- gold gallium tin antimonide Au7GaSn2Sb2 (I4/mmm, tetragonal): r2SCAN mean Bader charge (Au) -0.46 e, mean Bader charge (Ga) 0.67 e, mean Bader charge (Sn) 0.77 e, mean Bader charge (Sb) 0.50 e
- Sc6Rh5Pd (Immm): r2SCAN mean Bader charge (Sc) 1.58 e, mean Bader charge (Rh) -1.61 e, mean Bader charge (Pd) -1.42 e
- C12H11N3O4 (P21, monoclinic): r2SCAN+rVV10 mean Bader charge (C) 0.29 e, mean Bader charge (H) 0.22 e, mean Bader charge (O) -0.89 e, mean Bader charge (N) -0.80 e
- Ba(H2S)(SH)2 (Pmc21, orthorhombic): r2SCAN+rVV10 mean Bader charge (Ba) 1.53 e, mean Bader charge (H) 0.04 e, mean Bader charge (S) -0.56 e
- CaAg3In2 (C2/m): r2SCAN mean Bader charge (Ca) 1.41 e, mean Bader charge (Ag) -0.46 e, mean Bader charge (In) -0.01 e
- intermetallic PdHg (P213, cubic): r2SCAN mean Bader charge (Pd) -0.09 e, mean Bader charge (Hg) 0.09 e
- SrMnGa2Ge (P4/mmm): r2SCAN mean Bader charge (Sr) 1.34 e, mean Bader charge (Mn) 0.07 e, mean Bader charge (Ga) -0.32 e, mean Bader charge (Ge) -0.77 e
- TiTa3Ge2C2 (P3m1): r2SCAN mean Bader charge (Ti) 1.53 e, mean Bader charge (Ta) 1.48 e, mean Bader charge (Ge) -0.98 e, mean Bader charge (C) -2.01 e
- Cs3Hf2P5S18 (Cc, monoclinic): r2SCAN+rVV10 mean Bader charge (Cs) 0.86 e, mean Bader charge (Hf) 2.23 e, mean Bader charge (P) 1.62 e, mean Bader charge (S) -0.84 e
- intermetallic HfMn6Ga6 (Imm2, orthorhombic): r2SCAN mean Bader charge (Hf) 1.52 e, mean Bader charge (Mn) 0.15 e, mean Bader charge (Ga) -0.40 e
- K3H5P4O14 (C2/c, monoclinic): r2SCAN mean Bader charge (K) 0.90 e, mean Bader charge (H) 0.67 e, mean Bader charge (P) 3.86 e, mean Bader charge (O) -1.53 e
- intermetallic CaW2Al4 (I4/mmm, tetragonal): r2SCAN mean Bader charge (Ca) 1.28 e, mean Bader charge (W) -1.53 e, mean Bader charge (Al) 0.45 e
- C24H24N2O2 (P-1): r2SCAN+rVV10 mean Bader charge (C) 0.17 e, mean Bader charge (H) 0.03 e, mean Bader charge (O) -1.14 e, mean Bader charge (N) -1.25 e
- YPdAg2 (Cmcm): r2SCAN mean Bader charge (Y) 1.77 e, mean Bader charge (Pd) -0.80 e, mean Bader charge (Ag) -0.49 e
- ordered PdGa0.75Al0.25 (R3, rhombohedral): r2SCAN mean Bader charge (Pd) -0.85 e, mean Bader charge (Ga) 0.52 e, mean Bader charge (Al) 1.82 e
- KLuPo2 (P63/mmc): r2SCAN+rVV10 mean Bader charge (K) 0.78 e, mean Bader charge (Lu) 1.76 e, mean Bader charge (Po) -1.27 e